DFT results

We ran r²SCAN on HfSn2 (space group P6_222) and found that its number of electrons in occupied 5d states per Hf atom is 3.2, its occupied Hf 5d band center relative to the Fermi level is -1.97 eV, its number of electrons in occupied 5s states per Sn atom is 1.4, its occupied Sn 5s band center relative to the Fermi level is -7.30 eV, its number of electrons in occupied 5p states per Sn atom is 2.7 and its occupied Sn 5p band center relative to the Fermi level is -3.24 eV.
We ran r²SCAN on Ni2Sn2Sb (space group P2_1/m) and found that its number of electrons in occupied 5s states per Sb atom is 1.7, its occupied Sb 5s band center relative to the Fermi level is -9.72 eV, its number of electrons in occupied 5p states per Sb atom is 3.3 and its occupied Sb 5p band center relative to the Fermi level is -4.06 eV.